DFT-PBEsol run on amorphous SiO2 with 4.1 OH per nm², band of the Si-O stretch of OH bonded to Si (the higher in wavenumber of 2 such; 2 modes per cell) at the reacting site before the step O-H* + O-Hf(C5H5)(NMe2)2* → (O)2Hf(C5H5)(NMe2)* + HNMe2 (earlier: HfCp(NMe2)3 binds at O-H and loses NMe2 as HNMe2), 1.5 nm² cell (remark: one small patch, and a learned potential made the glass) finished: mean length of the stretching bonds = 1.607 Å
DFT-PBEsol run on Si₃N₄ (amorphous, surface NH₂: 4.3 nm⁻², surface NH: 4.3 nm⁻²), band of the antisymmetric N-H stretch of hydrogen-bonded NH2 bonded to Si (one mode per cell) at the reacting site after the step N-H* + SiMe3(NMe2) → N-SiMe3* + HNMe2, cell area 1.2 nm² (remark: one small patch, and a learned potential made the glass; the product may have lower forms) finished: mean length of the stretching bonds = 1.022 Å
r²SCAN+rVV10 run on (2×1)-reconstructed Si(100) surface with each dimer atom capped by a single H, band of the C-C stretch of CH bonded to two C (mixed with the bend of CH bonded to two C; the highest in wavenumber of 4 such; 2 modes per cell) at the reacting site after the step Si-H* + SiPh(OMe)3 → Si-SiPh(OMe)2* + MeOH, cell area 1.2 nm² (remark: the product may have lower forms) finished: mean length of the stretching bonds = 1.393 Å, Cartesian force constant between the bond's two atoms (along the bond) = 31.9 eV/Å², share of the named motion in the band = 71 %
r²SCAN+rVV10 run on amorphous InGaZnO₄ with 6.9 OH/nm², band of the Ga-O stretch of O bonded to Ga and Si (mixed with the Si-O stretch of O bonded to Ga and Si; one mode per cell) at the reacting site after the step O-H* + SiH3(NiPr2) → O-SiH3* + HNiPr2, cell area 1.2 nm² (remark: one small patch, and a learned potential made the glass; the product may have lower forms) finished: mean length of the stretching bonds = 1.794 Å, Cartesian force constant between the bond's two atoms (along the bond) = 17.7 eV/Å², share of the named motion in the band = 67 %
r²SCAN+rVV10 run on (2×1)-reconstructed Ge(100) surface with each dimer atom capped by a single H, band of the C-C stretch of CH3 bonded to C (mixed with the rock of CH3 bonded to C; one mode per cell) at the reacting site after the step Ge-H* + Hf(NEtMe)4 → Ge-NEtMe* + HfH(NEtMe)3, cell area 1.3 nm² (remark: the product may have lower forms) finished: mean length of the stretching bonds = 1.521 Å, Cartesian force constant between the bond's two atoms (along the bond) = 18.0 eV/Å², share of the named motion in the band = 42 %
rev-vdW-DF2 run on Mo(110) with no preadsorbed species, band of the symmetric C-H stretch of CH2 bonded to C and three Mo (one mode per cell) at the reacting site before the step Et* + H* → C2H6 (earlier: C2H6 dissociates at a bond to H), cell area 1.1 nm² finished: mean length of the stretching bonds = 1.135 Å
r²SCAN+rVV10 run on hydroxylated α-Al2O3(1-102), with 4.1 terminal OH and 4.1 bridging OH per nm², band of the antisymmetric C-H stretch of CH3 bonded to Si (6 modes per cell) at the reacting site after the step O-H* + SiMe3(NMe2) → O-SiMe3* + HNMe2, 1.2 nm² cell (remark: the product may have lower forms) finished: mean length of the stretching bonds = 1.096 Å, Cartesian force constant between the bond's two atoms (along the bond) = 29.7 eV/Å²